{"compound": "extra H atom at an interstitial site in an amorphous HfO2 stack between TiN(111) electrodes, O-enriched by 5.2 per nm²", "system": "8.9 Å from the electrode's outermost atomic layer at interface 1, in the amorphous HfO2, 8.6×10¹³ cm⁻²", "method": "LAK", "remark": "one site in one model; the defect moves or rebonds away from this site", "defect charge state with EF aligned to the electrode Fermi level [e]": 0.00, "change in the electrode's Bader electron count caused by the defect": 0.06, "Bader charge on H [e]": -0.62}
{"compound": "O vacancy in an a-HfO2 stack contacted on both sides by Ti3AlC(001) electrodes", "system": "4-fold Hf-coordinated site in a-HfO2, 7.0 Å from the electrode's outermost plane at interface 1, 7.2×10¹³ cm⁻²", "method": "HSE06", "remark": "one site in one model; includes a false magnetism of the electrode", "defect charge state with EF aligned to the electrode Fermi level [e]": 0.00, "change in the electrode's Bader electron count caused by the defect": -0.03, "d_min(Hf–Hf) across the vacancy [angstrom]": 3.27}
{"compound": "oxygen vacancy in Mo(110)/amorphous Al2O3/Mo(110) capacitor stack", "system": "3-fold Al-coordinated site in a-Al2O3, 8.9 Å from the electrode's outermost plane at interface 1, 8.9×10¹³ cm⁻²", "method": "LAK", "remark": "one site in one model", "defect charge state with EF aligned to the electrode Fermi level [e]": 0.00}
{"compound": "F_O defect in a W(110)/m-HfO2(010)/W(110) MIM structure with 5.6 additional O atoms per nm²", "system": "3-fold Hf-coordinated site in m-HfO2, 9.9 Å from the electrode's outermost plane at interface 1, 9.4×10¹³ cm⁻²", "method": "HSE06", "remark": "one site in one model", "defect charge state with EF aligned to the electrode Fermi level [e]": 1, "change in the electrode's Bader electron count caused by the defect": 0.39, "nearest-neighbor distance of the F atom, to Hf [angstrom]": 2.15, "Bader charge on F [e]": -0.82}
{"compound": "an O vacancy in a stack of orthorhombic Hf0.5Zr0.5O2 between TiN(111) electrodes with 5.6 more O per nm²", "system": "8.9 Å from the electrode's outer plane at interface 1, in the orthorhombic Hf0.5Zr0.5O2, at a site bonded to 2 Hf + 2 Zr, 6.3×10¹³ per cm²", "method": "HSE06", "remark": "one site in one model; includes a false magnetism of the electrode", "defect charge state with EF aligned to the electrode Fermi level [e]": 0.00, "change in the electrode's Bader electron count caused by the defect": 0.00, "shortest cross-vacancy distance d_Zr–Hf [angstrom]": 3.37}
{"compound": "interstitial H in a stack of orthorhombic Hf0.5Zr0.5O2 between W(001) electrodes with 6.0 more O per nm²", "system": "8.5 Å from the electrode's outer plane at interface 2, in the orthorhombic Hf0.5Zr0.5O2, 7.5×10¹³ per cm²", "method": "HSE06", "remark": "one site in one model", "defect charge state with EF aligned to the electrode Fermi level [e]": 1, "change in the electrode's Bader electron count caused by the defect": 0.39, "nearest-neighbor distance of the H atom, to O [angstrom]": 0.970, "Bader charge on H [e]": 0.58}
{"compound": "O vacancy in an a-HfO2 stack contacted on both sides by TaN(001) electrodes", "system": "4-fold Hf-coordinated site in a-HfO2, 9.1 Å from the electrode's outermost plane at interface 1, 8.0×10¹³ cm⁻²", "method": "HSE06", "remark": "one site in one model", "defect charge state with EF aligned to the electrode Fermi level [e]": 0.00, "change in the electrode's Bader electron count caused by the defect": -0.01, "d_min(Hf–Hf) across the vacancy [angstrom]": 3.15}